Computed values

trigonal Co5 Cu1 Pt2 in P3m1, no. 156, +0.5% biaxial strain in the (0001) plane by GGA-PBEsol (remark: doubtful) => energy relative to the unstrained cell 0.949 meV/atom
monoclinic Cu1 Ga1 O8 W2 in C2/c, no. 15, -1% biaxial strain in the (100) plane by r²SCAN => hole mass (harmonic mean over directions) 2.421 m_e, energy relative to the unstrained cell 2.071 meV/atom, mean in-plane stress, positive in tension -2.862 GPa
hexagonal K1 P1 Sn1 in P6$_3$mc, no. 186 by GGA-PBEsol (remark: doubtful) => static dielectric constant 12.1
orthorhombic WO$_3$ (tungstic oxide) in Cmcm, no. 63 by MACE-MPA-0 (machine-learned potential) => lowest optical phonon at the zone centre (negative if imaginary) -47.84 cm⁻¹
Na2FeO3 in Cmc21 by vdW-DF2 (remark: doubtful: it includes the strain energy of another functional's geometry) => formation energy -1.82 eV per atom
LuNaSSe in I41md, +0.5% uniaxial strain along [110] by PBE+rVV10L => calculated band gap 1.92 eV
rhombohedral ordered Ge$_{0.25}$Si$_{0.75}$ in R3m, no. 160, -3% biaxial strain in the (0001) plane by GGA-PBEsol => energy relative to the unstrained cell 25.13 meV/atom, mean in-plane stress, positive in tension -6.643 GPa
orthorhombic Ga2 In1 P3 in Imm2, no. 44 by GFN1-xTB (tight binding) => volume 23.4 Å³ per atom
tetragonal Co3 Fe7 Ni1 Pd3 in P4mm, no. 99 by MACE-MPA-0 (machine-learned potential) => shear modulus (Hill average) 64.41 GPa, Young's modulus (Hill average) 171.7 GPa, elastic constant C11 244.7 GPa, elastic constant C12 99.51 GPa, elastic constant C13 162.7 GPa, elastic constant C33 207.3 GPa
zinc-blende SiGe in F-43m by MS2 (remark: doubtful: it includes the strain energy of another functional's geometry) => energy relative to the Cm structure 18.34 meV/atom
HfN in P63/mmc, +1.6% uniaxial strain along [0001] by GGA-PBEsol (remark: doubtful) => mean Fermi velocity 6.412 10⁵ m/s
tetragonal B2 La1 in I4/mmm, no. 139 by r²SCAN => volume 19.3 Å³ per atom